Within SCAN, Cs2SnPbI6 [#83] (remark: doubtful: it includes the strain energy of another functional's geometry) is found to have a mixing enthalpy with respect to P4/mbm CsSnI3 and P4/mbm CsPbI3 of 0.674 meV per atom.